ZrTiSnSe6, iodine at the selenium position (next to 2 Sn and 1 Ti) in a sheet, doped with 5.56% iodine by r²SCAN → density of states within about 0.4 eV of the Fermi level 0.172 states/eV per atom
MnFeNi [No. 156], chromium at the iron position, doped with 25% chromium by PBEsol → density of states within about 0.4 eV of the Fermi level 1.315 states/eV per atom
InBi [No. 129] by LDA → density of states within about 0.4 eV of the Fermi level 0.327 states/eV per atom
HgIn [R-3m] by PBE → density of states within about 0.4 eV of the Fermi level 0.437 states/eV per atom
ordered Ta0.5Nb0.5W6 [No. 65] by AM05 → density of states within about 0.4 eV of the Fermi level 0.408 states/eV per atom, energy of mixing from TaW6 and NbW6 in the I4/mmm structure 0.439 meV/atom
InCo3BiS2 [R-3m] by LDA → density of states within about 0.4 eV of the Fermi level 0.607 states/eV per atom, spin polarisation near the Fermi level 1.58 %, largest spin moment on one atom 0.271 μB
epsilon-Ag3Sn [Pmmn], Zn substituting for Ag (site 1 of 2), 1 in 24 by PBE → density of states within about 0.4 eV of the Fermi level 0.271 states/eV per atom
Ga2AsBi [No. 160] by PBE+D3(BJ) → density of states within about 0.4 eV of the Fermi level 0.114 states/eV per atom